Calculated properties

Rb6BaI8 (space group Fm-3m); r2SCAN; magnetization M: 0.00 μ_B/atom
Mn2Cu2ZnAl (space group C2/m); r2SCAN; density ρ: 6.63 g cm⁻³; decomposition energy ΔE$_{d}$ (compound minus competing phases): 24 meV/atom; cohesion energy: 3.39 eV per atom; density of states at the Fermi level: 0.47 per eV per atom
Ca$_{3}$LaMnBi$_{5}$ (space group R$\bar{3}$m); r2SCAN; mean atomic volume: 33.5 Å³/atom
(106)-oriented Fe$_{7}$Co$_{3}$Al$_{10}$ surface (space group P2/m); r2SCAN; surface energy σ: 2.15 J m-2
ZrB$_{3}$ (space group Pmma); r2SCAN; mean atomic volume: 9.6 Å³/atom
HfVF6 (space group Fm-3m); r2SCAN; magnetization M: 0.00 μ_B/atom
AuGaHfS$_{4}$ (space group Imma); r²SCAN+rVV10; mean atomic volume: 20.8 Å³/atom
La₂CuSiN₄ (space group C2/m); r2SCAN; mean atomic volume: 14.0 Å³/atom
Zn3Ga2N5 (space group P-3m1), no spin; r2SCAN; density ρ: 5.02 g cm⁻³; cohesion energy: 3.56 eV per atom; density of states at the Fermi level: 0.08 per eV per atom
NaLiGaGe (space group P$\bar{3}$m1); r2SCAN; formation enthalpy: -0.28 eV per atom
Ta6ReAu (space group Pm-3), (312) surface; r2SCAN; surface energy σ: 2.95 J m-2
ordered CaMg$_{0.5}$Zn$_{0.5}$AsCl (space group P3m1), light: 450, lifetime: 1, gap: G0W0, bands: semilocal; AMSET (on r²SCAN's bands); electron drift mobility in the PV cell: 127.4 cm²/Vs; μ$_{h}$ in the photovoltaic cell: 32.6 cm²/Vs